DFT results

According to RPBE//rev-vdW-DF2, surface decomposition of SiBrN(CH3)2* to SiN(CH3)2* + Br* on the Si termination of NbSi2(10-12) (remark: not checked against measurements) has a reaction energy for separately adsorbed reactants and products of -0.68 eV.
According to r2SCAN+rVV10//rev-vdW-DF2, the reaction Ru(acac)2* + H* → Ru(acac)* + Hacac* on Ru(10-11) (Hacac: acetylacetone (enol), acac: acetylacetonate) (remark: this method puts whole depositions too far uphill; close to its periodic image, so may depend on the cell's size) has a reaction energy for separately adsorbed reactants and products of 0.34 eV.